Calculated properties

## FeNiO<sub>2</sub> (space group #123)
revTPSS results
remark: doubtful: it includes the strain energy of another functional's geometry
ΔE<sub>mix</sub> vs. Fm-3m FeO and Fm-3m NiO: 20.20 meV per atom